DFT results

compound, case, functional, remark, result
amorphous Si3N4 with 4.3 F and 4.3 NH per nm², "Hf atom (bonded to 4 Cl, and to N of the surface) of intact adsorbed HfCl4, coverage 0.86 per nm²", r²SCAN+rVV10, "one small patch, and a learned potential made the glass; the surface is metastable, as it has a lower form", distance from Hf to its nearest bonded Cl neighbour 2.32 angstrom; longest Hf-Cl bond distance 2.35 angstrom; bond length between adsorbate Hf and surface N 2.38 angstrom; z − z(top heavy atom of the adsorbate-free surface) 1.5 angstrom
"GaN(10-10), with one NH2 on each top Ga and one H on each top N", "Hf atom (bonded to 4 Cl, and to 2 N of the surface) of intact adsorbed HfCl4, coverage 1.01 per nm²", r²SCAN+rVV10, -, distance from Hf to its nearest bonded Cl neighbour 2.36 angstrom; longest Hf-Cl bond distance 2.45 angstrom; distance from Hf to the nearest surface N atom 2.31 angstrom; maximum bond length r_max(Hf–N_surf) 2.33 angstrom; z − z(top heavy atom of the adsorbate-free surface) 1.7 angstrom